Eu3Ag8B6 (#69) was studied in PBE+U, where its atomic volume equals 16.4 Å3/atom.

SrPb (#63) was studied in PBE (remark: doubtful), where its Fermi velocity averaged over the Fermi surface equals 4.498 10⁵ m/s.

HfNiSi4 (#166) was studied in PBEsol, where its mass density equals 6.356 g/cm³, its average nearest-neighbor distance equals 2.367 Å, its a equals 3.671 Å, its c equals 23.47 Å and its mean Hf-site bond distance (CN = 8) equals 2.731 Å.

Within SevenNet-0+D3(BJ) (machine-learned potential), a free-standing 2D crystal of SnSe2 (+1.2% biaxial strain in its plane) is found to have a lowest Γ-point phonon frequency excluding acoustic modes (imaginary reported as negative) of 109.0 cm-1.